Calculated properties

1. Ba1 Ca1 Mg1 N4 W1 (I-4, No. 82): DD-r2SCANH with spin-orbit coupling difference between the lowest direct and fundamental band gaps (E$_{dir}$ − E$_g$) in DD-r2SCANH 0.04 eV